Q: What does r2SCAN give for tetragonal W₃B₂ (P4/mbm) (remark: metallic, and in good metals electrons carry most of the heat)?
A: The electronic thermal conductivity by Wiedemann Franz at 300 K is 34 W/(m K), the bulk over shear modulus is 1.80, the longitudinal sound speed is 6.06 km/s, the transverse sound speed is 3.43 km/s, the mean sound speed is 3.81 km/s, the Debye temperature is 503 K and the minimum lattice thermal conductivity is 1.4 W/(m K).

Task: estimate the r2SCAN result for CuTi4S8 (F-43m) (remark: metallic, and in good metals electrons carry most of the heat).
Answer: electronic thermal conductivity by Wiedemann Franz at 300 K 5.6 W/(m K), bulk over shear modulus 2.06, longitudinal sound speed 5.95 km/s, transverse sound speed 3.23 km/s, mean sound speed 3.61 km/s, Debye temperature 404 K and minimum lattice thermal conductivity 0.98 W/(m K)